Computed values

Task: estimate the r2SCAN molecular dynamics result for one impact of a neutral 25 eV Ar atom on initially bare monoclinic HfO2(-111), after adding 5.3 HF per nm² (normally incident, aimed 1.68 Å from H at depth 0.8 Å and 1.51 Å from O at depth 1.7 Å, substrate temperature 0 K, depths relative to the highest substrate atom, negative above it) (remark: the total energy wasn't well conserved; one trajectory, not a mean).
Answer: increase in potential energy at t = 40.2 fs 5.73 eV, increase in potential energy at t = 49.2 fs 5.75 eV, increase in potential energy at t = 58.2 fs 7.06 eV, increase in potential energy at t = 67.2 fs 7.99 eV, increase in potential energy at t = 85.2 fs 8.73 eV and increase in potential energy at t = 94.2 fs 9.45 eV